{"formula": "Sr2BiMnS5", "sg": "Cmc21, #36", "xc": "r2SCAN", "barycentre of the filled part of the S 3p band referenced to the valence band edge Ev [eV]": -2.28}
{"formula": "Ba3Sn9Bi2", "sg": "Immm", "xc": "r2SCAN", "unscreened intraband plasma energy [eV]": 3.71, "minimum unscreened plasma energy over polarizations [eV]": 2.21, "first (lowest) plasmon energy [eV]": 11.27, "localised surface plasmon Q factor (−ε1/ε2) for 633 nm light": 0.20, "opaque-surface solar absorptance α_sol [%]": 35, "visible light transmittance of a 10 nm film [%]": 16}
{"formula": "Fe2Pt3Au", "sg": "P4/mmm, #123", "xc": "r2SCAN", "calculated Eg (with SOC) [eV]": 0.00}
{"formula": "ScAlSi", "sg": "P-62m, #189", "xc": "r2SCAN", "formation energy from the elements [eV atom⁻¹]": -0.57}